r²SCAN predicts that an ordered alloy with Sc on 1 of 4 Ga sites in GaN (space group P63mc) (wurtzite structure, neutral Ga3ScN4 cell of symmetry P3m1, Sc fills whole (0001) planes, in shear on (10-10) along [-12-10], other stresses relaxed) (remark: a metastable form, as the cell has a lower one with no load) has a shortest interatomic distance d(Ga–N) at the highest stress for pairs that were neighbours before straining of 1.93 Å, a d$_{max}$(Ga–N) at peak stress over pairs that are neighbors at zero strain of 2.05 Å, a shortest interatomic distance d(Sc–N) at the highest stress for pairs that were neighbours before straining of 2.03 Å and a d$_{max}$(Sc–N) at peak stress over pairs that are neighbors at zero strain of 2.12 Å.